According to M11-L, Sr2K2AsPO8 (Amm2) has an electron effective mass m* of 0.56 m₀.

At the r²SCAN level, monoclinic Ba$_2$CdIn$_2$O$_6$ (C2/m) shows an electron effective mass m* of 0.38 m₀.

At the HSE06 level, tetragonal AgHg$_2$GaTe$_4$ (I$\bar{4}$2m) shows an electron effective mass m* of 0.04 m₀.

According to rev-vdW-DF2, trigonal AlAsSiS (P3m1) has an electron effective mass m* of 0.50 m₀.